compound; case; functional; remark; result
In-Zn-O in the amorphous phase (In:Zn at. ratio 1:5); "Zn atom (bonded to 4 O; 3.33 Å from the defect) at interstitial H (charge -1; as H on metal; nearest metals Zn at 1.7 Å, Zn at 1.7 Å, Zn at 2.1 Å, Zn at 2.6 Å and In at 3.1 Å)"; r2SCAN; "such values missed their lab check; a learned potential made the glass; usually not the lowest form at this charge"; "quadrupole coupling C_Q of ⁶⁷Zn -7.7 MHz; field-gradient asymmetry η 0.85"
amorphous In-Zn oxide (In:Zn = 1:2); Zn atom (bonded to 4 O at 1.95 to 2.03 Å), defect-free, quenched sample 5; r2SCAN; "such values missed their lab check; a learned potential made the glass"; "quadrupole coupling C_Q of ⁶⁷Zn 22.6 MHz; field-gradient asymmetry η 0.62"
Ga-Zn-O in the amorphous phase (Ga:Zn at. ratio 1:2); Zn atom (bonded to 4 O at 1.93 to 2.08 Å), defect-free, quenched sample 5; r2SCAN; "such values missed their lab check; a learned potential made the glass"; "quadrupole coupling C_Q of ⁶⁷Zn 25.5 MHz; field-gradient asymmetry η 0.26"
Ga-Zn-O in the amorphous phase (Ga:Zn at. ratio 1:5); Zn atom (bonded to 4 O at 1.88 to 2.10 Å), defect-free, quenched sample 7; HSE06 on r2SCAN geometries; "such values missed their lab check; a learned potential made the glass"; quadrupole coupling C_Q of ⁶⁷Zn -24.9 MHz
amorphous In-Ga-Zn-O (In:Ga:Zn = 1:4:1); "Zn atom (neighbours O at 1.93, 2.06, 2.08 and 2.10 Å; H at 1.68 Å; nearest metal Ga at 2.96 Å; 1.68 Å from the defect) at an O vacancy holding one H (charge -1; as H on metal; the missing O was bonded to 2 Ga and 1 Zn; nearest metals Ga at 1.5 Å, Ga at 1.5 Å, Zn at 2.1 Å, Zn at 3.5 Å and Zn at 3.6 Å)"; LAK on r2SCAN geometries; "such values missed their lab check; a learned potential made the glass; metals trap two of the electrons, and in HSE06 such forms are almost never as stable as charge +1"; "quadrupole coupling C_Q of ⁶⁷Zn -9.2 MHz; field-gradient asymmetry η 0.83"
amorphous In-Ga-Zn-O (In:Ga:Zn = 1:1:2); Zn atom (bonded to 4 O at 1.91 to 2.05 Å), defect-free, quenched sample 8; HSE06 on r2SCAN geometries; "such values missed their lab check; a learned potential made the glass"; quadrupole coupling C_Q of ⁶⁷Zn -22.8 MHz
In-Zn-O in the amorphous phase (In:Zn at. ratio 1:3); Zn atom (bonded to 4 O at 1.85 to 2.21 Å), defect-free, quenched sample 6; HSE06 on r2SCAN geometries; "such values missed their lab check; a learned potential made the glass"; quadrupole coupling C_Q of ⁶⁷Zn -39.9 MHz
amorphous In-Ga-Zn-O (In:Ga:Zn = 4:1:1); Zn atom (bonded to 4 O at 1.91 to 2.08 Å), defect-free, quenched sample 5; HSE06 on r2SCAN geometries; "such values missed their lab check; a learned potential made the glass"; quadrupole coupling C_Q of ⁶⁷Zn 23.6 MHz
Ga-Zn-O in the amorphous phase (Ga:Zn at. ratio 1:1); "Zn atom (bonded to 4 O; 2.47 Å from the defect) at interstitial H (charge -1; as a hydroxyl; nearest metals Ga at 2.4 Å, Zn at 2.5 Å, Zn at 2.5 Å, Ga at 2.8 Å and Ga at 3.0 Å)"; LAK on r2SCAN geometries; "such values missed their lab check; a learned potential made the glass; metals trap two of the electrons"; quadrupole coupling C_Q of ⁶⁷Zn -20.9 MHz
amorphous In-Ga-Zn-O (In:Ga:Zn = 1:3:6); "Zn atom (bonded to 4 O; 3.46 Å from the defect) at an O vacancy (charge 0; the missing O was bonded to 2 Ga and 1 Zn; nearest metals Ga at 1.5 Å, Ga at 1.6 Å, Zn at 2.4 Å, Ga at 3.3 Å and Zn at 3.5 Å)"; LAK on r2SCAN geometries; "such values missed their lab check; a learned potential made the glass"; quadrupole coupling C_Q of ⁶⁷Zn 26.9 MHz
amorphous In-Ga-Zn-O (In:Ga:Zn = 1:2:1); Zn atom (bonded to 4 O at 1.91 to 2.12 Å), defect-free, quenched sample 5; HSE06 on r2SCAN geometries; "such values missed their lab check; a learned potential made the glass; the sign means little, as η is near 1"; quadrupole coupling C_Q of ⁶⁷Zn 20.6 MHz
amorphous In-Ga-Zn-O (In:Ga:Zn = 5:1:3); "Zn atom (bonded to 4 O; 2.88 Å from the defect) at an O vacancy holding one H (charge -1; as H on metal; the missing O was bonded to 3 In and 1 Zn; nearest metals In at 1.6 Å, In at 2.0 Å, Zn at 2.1 Å, In at 2.7 Å and In at 3.4 Å)"; LAK on r2SCAN geometries; "such values missed their lab check; a learned potential made the glass; it may ionize in a larger cell; metals trap two of the electrons, and in HSE06 such forms are almost never as stable as charge +1; the sign means little, as η is near 1"; quadrupole coupling C_Q of ⁶⁷Zn 16.2 MHz
amorphous InGaZnO4 of low density (5.24 g/cm³); "Zn atom (bonded to 4 O; 3.35 Å from the defect) at an O vacancy (charge +2; the missing O was bonded to 1 In, 1 Ga and 1 Zn; nearest metals Ga at 2.4 Å, In at 2.5 Å, Zn at 2.6 Å, Ga at 2.8 Å and Zn at 3.3 Å)"; r2SCAN; "such values missed their lab check; a learned potential made the glass; the sign means little, as η is near 1"; "quadrupole coupling C_Q of ⁶⁷Zn 30.1 MHz; field-gradient asymmetry η 0.98"
Ga-Zn-O in the amorphous phase (Ga:Zn at. ratio 2:1); "Zn atom (bonded to 4 O; 3.30 Å from the defect) at interstitial H (charge +1; as a hydroxyl; nearest metals Ga at 2.3 Å, Ga at 2.6 Å, Ga at 2.7 Å, Ga at 3.1 Å and Ga at 3.3 Å)"; HSE06 on r2SCAN geometries; "such values missed their lab check; a learned potential made the glass; includes a lasting rearrangement of the glass"; quadrupole coupling C_Q of ⁶⁷Zn -20.5 MHz
In-Zn-O in the amorphous phase (In:Zn at. ratio 1:1); Zn atom (bonded to 4 O at 1.93 to 2.08 Å), defect-free, quenched sample 6; r2SCAN; "such values missed their lab check; a learned potential made the glass"; "quadrupole coupling C_Q of ⁶⁷Zn -20.2 MHz; field-gradient asymmetry η 0.41"
amorphous In-Ga-Zn oxide (In:Ga:Zn = 2:1:3); "Zn atom (bonded to 4 O; 2.82 Å from the defect) at interstitial H (charge -1; as a hydroxyl; nearest metals Zn at 2.3 Å, Zn at 2.3 Å, Zn at 2.5 Å, Zn at 2.6 Å and Zn at 2.8 Å)"; r2SCAN; "such values missed their lab check; a learned potential made the glass; metals trap two of the electrons, and in HSE06 such forms are almost never as stable as charge +1; includes a lasting rearrangement of the glass"; "quadrupole coupling C_Q of ⁶⁷Zn 23.4 MHz; field-gradient asymmetry η 0.27"
In-Zn-O in the amorphous phase (In:Zn at. ratio 2:1); "Zn atom (bonded to 4 O; 2.62 Å from the defect) at interstitial H (charge +1; as a hydroxyl; nearest metals Zn at 2.4 Å, Zn at 2.5 Å, In at 2.6 Å, Zn at 2.6 Å and Zn at 3.0 Å)"; LAK on r2SCAN geometries; "such values missed their lab check; a learned potential made the glass"; quadrupole coupling C_Q of ⁶⁷Zn 25.8 MHz
amorphous In-Ga-Zn-O (In:Ga:Zn = 1:1:4); Zn atom (bonded to 4 O at 1.88 to 2.04 Å), defect-free, quenched sample 5; r2SCAN; "such values missed their lab check; a learned potential made the glass"; "quadrupole coupling C_Q of ⁶⁷Zn -25.5 MHz; field-gradient asymmetry η 0.60"
amorphous In-Ga-Zn-O (In:Ga:Zn = 3:2:1); "Zn atom (bonded to 4 O; 3.37 Å from the defect) at interstitial H (charge -1; as a hydroxyl; nearest metals Ga at 2.4 Å, Ga at 2.5 Å, In at 2.6 Å, In at 2.9 Å and Ga at 3.3 Å)"; HSE06 on r2SCAN geometries; "such values missed their lab check; a learned potential made the glass; metals trap two of the electrons, and in HSE06 such forms are almost never as stable as charge +1"; quadrupole coupling C_Q of ⁶⁷Zn 29.3 MHz